| Crystal | Space group | Case | Theory | Remark | Result |
|---|---|---|---|---|---|
| alpha-quartz SiO2 | #154 | nearest-neighbor Al(Si)–H(i) pair, N↑ − N↓ equivalent to 1 μB at q = +1 and 0 μB at q = 0 | HISS | this method missed its lab check | (+/0) defect level above the top of the valence band 0.70 eV; (+/0) defect level below the bottom of the conduction band 8.27 eV |
| cubic Y2O3 | - | point defect O(i), N↑ − N↓ equivalent to 1 μB at q = -1 and 0 μB at q = -2 | r2SCAN | one charge is never the lowest (negative U); this method missed its lab check | (-/2-) defect level above the top of the valence band 1.05 eV; (-/2-) defect level below the bottom of the conduction band 3.62 eV |
| N-site Hf substitutional in a freestanding hexagonal BN sheet | - | - | r²SCAN+rVV10 with spin–orbit coupling | the same atoms are lower as another defect; such values missed their lab check | (+/0) defect level above the top of the valence band 0.89 eV; ε(+1/0) vs. vacuum -5.15 eV; (0/-) defect level above the top of the valence band 3.46 eV; ε(0/-1) vs. vacuum -2.58 eV |
| atomic Ni incorporated interstitially in silicon-rich a-SiN:H ([H] = 13 at.%) | - | lowest-energy site per supercell, averaged over supercells | r²SCAN+rVV10 on r²SCAN geometries | not checked against measurements; the glass is a bond-switching model; inside a band | (2+/+) defect level above the top of the valence band -0.14 eV |
| baddeleyite (ZrO2) | - | nearest-neighbor Sc(Zr)–Ta(Zr) pair, ground-state configuration in each charge state | HSEsol | its two charges lie on unlike sites or axes; not checked against measurements | (+/0) defect level above the top of the valence band 0.36 eV; linear pressure coefficient of ε(+1/0) − E_VBM 12 meV/GPa; pressure coefficient of the (+1/0) transition level relative to the conduction band, as depth below the CBM -5 meV/GPa |
| alpha-Al2O3 | R-3c | In on Al's site, in its lowest form at each charge | HSE06 | not checked against measurements | (+/0) defect level above the top of the valence band 0.25 eV; linear pressure coefficient of ε(+1/0) − E_VBM -7 meV/GPa; pressure coefficient of the (+1/0) transition level relative to the conduction band, as depth below the CBM 58 meV/GPa |
| Al7BN8 | #8 | point defect Ir(B), ordered phase of the alloy | r²SCAN with HSE06 band edges | spin-orbit coupling matters here, and is left out; less sure for a partly filled d or f shell; the host's gap may be too narrow | (-/2-) defect level above the top of the valence band 3.95 eV; (-/2-) defect level below the bottom of the conduction band 1.14 eV; (2-/3-) defect level above the top of the valence band 4.51 eV; (2-/3-) defect level below the bottom of the conduction band 0.58 eV |
| Co on Hf's site in free-standing monolayer 1T-HfSe2 | - | - | rev-vdW-DF2 | such values missed their lab check | (-/2-) defect level above the top of the valence band 1.49 eV; (-/2-) defect level below the bottom of the conduction band -0.92 eV; ε(-1/-2) vs. vacuum -4.21 eV |
| ordered PbZr0.5Ti0.5O3 | #160 | point defect Ru(Zr) | r²SCAN with HSE06 band edges | less sure for a partly filled d or f shell; the host's gap is unsure | (+/0) defect level above the top of the valence band 1.82 eV; (+/0) defect level below the bottom of the conduction band 2.06 eV |
| MgAl2O4 spinel | Fd-3m | interstitial Pt | r²SCAN with HSE06 band edges | a lower state may be missing; spin-orbit coupling matters here, and is left out; less sure for a partly filled d or f shell; an unsure finite-size correction; the host's gap may be too narrow; the guest may have taken a host atom's site | (4+/2+) defect level above the top of the valence band 2.33 eV; (4+/2+) defect level below the bottom of the conduction band 4.85 eV |
| Ta adatom on free-standing monolayer 2H-MoS2 | - | - | r²SCAN+rVV10 | the adatom has sunk in, nearly as a split interstitial; the same atoms are lower as another defect; such values missed their lab check | (0/-) defect level above the top of the valence band 1.81 eV; (0/-) defect level below the bottom of the conduction band -0.04 eV; ε(0/-1) vs. vacuum -4.35 eV |
| sinoite (Si2N2O) | - | nearest-neighbor B(Si)–O(N) pair, ground-state configuration in each charge state | HSE06 | the pair may not be bound; not checked against measurements | (0/2-) defect level above the top of the valence band 5.69 eV; linear pressure coefficient of ε(0/-2) − E_VBM 25 meV/GPa; pressure coefficient of the (0/-2) transition level relative to the conduction band, as depth below the CBM 33 meV/GPa |
| 4H-SiC | - | nearest-neighbor Al(Si)–Si(C) pair, ground-state configuration in each charge state | HSE06 | the pair may not be bound; not checked against measurements | (0/-) defect level above the top of the valence band 1.47 eV; linear pressure coefficient of ε(0/-1) − E_VBM 10 meV/GPa; pressure coefficient of the (0/-1) transition level relative to the conduction band, as depth below the CBM -8 meV/GPa |
| Ga3AlP4 | P-43m | interstitial N, an ordered alloy | G₀W₀@r²SCAN + r²SCAN relaxation energies | a lower state may be missing; not converged with the cell's size; not checked against measurements | (+/0) defect level above the top of the valence band 0.48 eV; (0/-) defect level above the top of the valence band 1.36 eV |
| cubic diamond (C) | - | point defect Na(C), total magnetic moment 2 μB for q = +1 and 3 μB for q = 0, metastable configuration at q = +1 | DD-r²SCAN | may be a broken-symmetry spin state | (+/0) defect level above the top of the valence band 1.71 eV; (+/0) defect level below the bottom of the conduction band 3.88 eV |
| As2Se3 | #12 | point defect Ta(i) | r²SCAN+rVV10 with HSE06 band edges | a lower state may be missing; the guest may have taken a host atom's site; spin-orbit coupling matters here, and is left out; less sure for a partly filled d or f shell; a charge may not be stable; an unsure finite-size correction; this method missed its lab check | (5+/4+) defect level above the top of the valence band 0.07 eV; (5+/4+) defect level below the bottom of the conduction band 0.99 eV |
| orthorhombic Sb2S3 | - | point defect Si(Sb), 4c Wyckoff site, 5 S neighbors, mean distance 2.70 Å | HSE06 | not checked against measurements | (+/-) defect level above the top of the valence band 1.44 eV; (+/-) defect level below the bottom of the conduction band 0.40 eV |
| bromellite (BeO) | - | point defect Sr(Be) | r²SCAN with HSE06 band edges | the carriers may be the host's own; the host's gap may be too narrow; the carriers probably lie mostly on the host's atoms | (0/2-) defect level above the top of the valence band 9.05 eV; (0/2-) defect level below the bottom of the conduction band 0.51 eV |
| ordered In0.75Al0.25As | #215 | point defect Ca(Al), ordered phase of the alloy | HSE06 + a hydrogenic model with r²SCAN's band mass | spin-orbit coupling matters here, and is left out; not converged with the cell's size; not checked against measurements | (0/-) defect level above the top of the valence band 0.04 eV; (0/-) defect level below the bottom of the conduction band 0.99 eV |
| GaAlSb2 | P-4m2 | Pt on Ga's site, an ordered alloy | HSE06 | spin-orbit coupling matters here, and is left out; less sure for a partly filled d or f shell; a lower state may be missing | (0/-) defect level above the top of the valence band 0.47 eV; (0/-) defect level below the bottom of the conduction band 0.62 eV |
| monoclinic HfO2 | P21/c | C on O's site next to In on Hf's site, in its lowest form at each charge | HSE06 | the pair may not be bound; its two charges lie on unlike sites or axes; not checked against measurements | (0/3-) defect level above the top of the valence band 3.28 eV; linear pressure coefficient of ε(0/-3) − E_VBM 15 meV/GPa; pressure coefficient of the (0/-3) transition level relative to the conduction band, as depth below the CBM -15 meV/GPa |
| Mn on Mo's site beside an adatom of H in free-standing monolayer 2H-MoSe2 | - | - | r²SCAN+rVV10 | such values missed their lab check | (-/2-) defect level above the top of the valence band 2.27 eV; (-/2-) defect level below the bottom of the conduction band -0.70 eV; ε(-1/-2) vs. vacuum -3.31 eV |
| cubic Sc2O3 | Ia-3 | Au on Sc's site, on the 24d site with 6 O neighbours at a mean 2.12 Å | DD-RSH-CAM | spin-orbit coupling matters here, and is left out; less sure for a partly filled d or f shell; the host's gap may be too wide | (+/0) defect level above the top of the valence band 1.89 eV; (+/0) defect level below the bottom of the conduction band 5.38 eV; (0/-) defect level above the top of the valence band 3.75 eV; (0/-) defect level below the bottom of the conduction band 3.53 eV; (-/2-) defect level above the top of the valence band 4.16 eV; (-/2-) defect level below the bottom of the conduction band 3.12 eV |
| paraguanajuatite (Bi2Se3) | - | point defect Nb(Bi) | r²SCAN+rVV10 with HSE06 band edges | spin-orbit coupling matters here, and is left out; less sure for a partly filled d or f shell; this method missed its lab check | (2+/+) defect level above the top of the valence band 0.67 eV; (2+/+) defect level below the bottom of the conduction band 0.14 eV |